According to DD-r²SCAN, an Al-for-In substitution in bixbyite In2O3 (In sublattice position coordinated by 6 O atoms, mean separation 2.19 Å, total spin magnetization 1 μB (charge state +1), 0 μB (charge state 0), metastable state of the 0 defect) (remark: the host also self-traps holes; such values missed their lab check) has a vertical photoionization energy for hole emission from charge state +1 of 2.60 eV.
At the DFT-r2SCAN level, a Fe interstitial in 4H-SiC (spin state with total moment 1 μB for defect charge -1 and 0 μB for defect charge -2) (remark: such energies were too low in their lab check) shows an E_opt (vertical), electron photoionization to the conduction band from charge -2 of 0.61 eV, a classical (Franck-Condon) emission energy for radiative hole capture at charge -2 of 2.00 eV and a vertical photoionization energy for hole emission from charge state -1 of 2.59 eV.
According to HISS, Hf on In's site next to a vacancy of O in InGaZnO4 [P2/m] (with its cations ordered, on the In site with 6 O neighbours at a mean 2.19 Å and the O site with 3 In + 1 Zn neighbours at a mean 2.12 Å, net spin 1 μB at charge +2 and 0 μB at charge +1, in a metastable form at charge +2) (remark: one charge is never the lowest (negative U); the pair isn't bound at some charges; such values missed their lab check) has an E_opt (vertical), electron photoionization to the conduction band from charge +1 of 2.56 eV and a classical (Franck-Condon) emission energy for radiative hole capture at charge +1 of 1.48 eV.
According to DFT-r2SCAN, an Ag interstitial in β-Si3N4 (spin state with total moment 1 μB for defect charge -2 and 0 μB for defect charge -3) (remark: one charge is never the lowest (negative U); such energies were too low in their lab check) has an E_opt (vertical), electron photoionization to the conduction band from charge -3 of 1.14 eV and a classical (Franck-Condon) emission energy for radiative hole capture at charge -3 of 3.84 eV.
At the DFT-r2SCAN level, a S-for-O substitution in monoclinic HfO2 [P21/c, no. 14] (O sublattice position coordinated by 3 Hf atoms, mean separation 2.08 Å, total spin magnetization 0 μB (charge state +6), 1 μB (charge state +5), metastable state of the +5 defect) (remark: it has rearranged away from the named sites; the same atoms are lower as another defect; one charge is never the lowest (negative U); an unsure charge correction; the host also self-traps holes; such energies were too low in their lab check) shows a vertical photoionization energy for hole emission from charge state +6 of 3.50 eV.
According to DD-r²SCAN, an As-for-Ga substitution in GaN (gallium nitride) (spin state with total moment 1 μB for defect charge +1 and 0 μB for defect charge 0) (remark: one charge is never the lowest (negative U); such values missed their lab check) has an E_opt (vertical), electron photoionization to the conduction band from charge 0 of 2.36 eV and a classical (Franck-Condon) emission energy for radiative hole capture at charge 0 of 1.33 eV.
At the HISS level, C on Ge's site next to interstitial H in diamond-cubic Ge [Fd-3m] (net spin 1 μB at charge 0 and 0 μB at charge -1, in a metastable form at charge -1) (remark: such values missed their lab check) shows an E_opt (vertical), electron photoionization to the conduction band from charge -1 of 0.55 eV, a classical (Franck-Condon) emission energy for radiative hole capture at charge -1 of 0.51 eV and a vertical photoionization energy for hole emission from charge state 0 of 1.04 eV.
According to DFT-HSE06, the complex formed by a vacant O site and a Hf-for-Si substitution in low quartz (SiO2) (spin state with total moment 0 μB for defect charge 0 and 1 μB for defect charge -1) (remark: the same atoms are lower as another defect; such energies were too low in their lab check) has an E_opt (vertical), electron photoionization to the conduction band from charge -1 of 1.80 eV and a classical (Franck-Condon) emission energy for radiative hole capture at charge -1 of 6.02 eV.
According to DFT-r2SCAN, S on O's site in monoclinic ZrO2 [P21/c] (on the O site with 3 Zr neighbours at a mean 2.09 Å, net spin 0 μB at charge +6 and 1 μB at charge +5, in a metastable form at charge +5) (remark: it has rearranged away from the named sites; one charge is never the lowest (negative U); an unsure charge correction; such energies were too low in their lab check) has an E_opt (vertical), electron photoionization to the conduction band from charge +5 of 1.74 eV.
According to HISS, a Pt-for-Hf substitution in monoclinic HfZrO4 (hafnium zirconium oxide) [Pc, no. 7] (μ_tot(q = -2) = 0 μB, μ_tot(q = -3) = 1 μB, q = -2 in a metastable atomic configuration) (remark: it has rearranged away from the named sites; one charge is never the lowest (negative U); such values missed their lab check) has an E_opt (vertical), electron photoionization to the conduction band from charge -3 of 3.59 eV.
According to DFT-HSE06, a N-for-O substitution in beta-Ga2O3 [C2/m, no. 12] (3-fold Ga-coordinated O site, mean distance 1.91 Å, total magnetic moment 1 μB for q = +4 and 0 μB for q = +3) (remark: it has rearranged away from the named sites; the same atoms are lower as another defect; one charge is never the lowest (negative U); the spin is unsure; the host also self-traps holes; such energies were too low in their lab check) has a vertical photoionization energy for hole emission from charge state +4 of 2.77 eV.
At the DFT-HSE06 level, interstitial Ir in α-Al2O3 [R-3c] (net spin 0 μB at charge -1 and 1 μB at charge -2) (remark: the same atoms are lower as another defect; such energies were too low in their lab check) shows an E_opt (vertical), electron photoionization to the conduction band from charge -2 of 3.72 eV and a classical (Franck-Condon) emission energy for radiative hole capture at charge -2 of 4.39 eV.
According to DD-r²SCAN, an O-for-N substitution in cubic BN (spin state with total moment 1 μB for defect charge 0 and 0 μB for defect charge -1) (remark: one charge is never the lowest (negative U); such values missed their lab check) has an E_opt (vertical), electron photoionization to the conduction band from charge -1 of 2.94 eV and a classical (Franck-Condon) emission energy for radiative hole capture at charge -1 of 3.74 eV.
According to DFT-r2SCAN, a substitutional N dopant in Si (spin state with total moment 1 μB for defect charge 0 and 0 μB for defect charge -1) (remark: such energies were too low in their lab check) has an E_opt (vertical), electron photoionization to the conduction band from charge -1 of 0.29 eV and a classical (Franck-Condon) emission energy for radiative hole capture at charge -1 of 0.48 eV.
According to HISS, Ge on Al's site in wurtzite AlN [P63mc] (net spin 0 μB at charge +1 and 1 μB at charge 0) (remark: one charge is never the lowest (negative U); such values missed their lab check) has an E_opt (vertical), electron photoionization to the conduction band from charge 0 of 2.41 eV and a classical (Franck-Condon) emission energy for radiative hole capture at charge 0 of 4.21 eV.
According to DFT-r2SCAN, Zr on La's site in hexagonal La2O3 [P-3m1] (net spin 1 μB at charge 0 and 0 μB at charge -1) (remark: such energies were too low in their lab check) has an E_opt (vertical), electron photoionization to the conduction band from charge -1 of 0.90 eV.